First-principles data

| Crystal | Space group | Functional | G$_{Hill}$ [GPa] | Modulus of elasticity (Hill average) [GPa] | C$_{11}$ [GPa] | C$_{12}$ [GPa] | C$_{44}$ [GPa] | Hill-averaged Poisson ratio |
|---|---|---|---|---|---|---|---|---|
| cubic YNi$_{4}$Cd | F$\bar{4}$3m | PET-OMat-S (machine-learned potential) | 62.50 | 161.7 | 197.1 | 97.67 | 72.82 | 0.294 |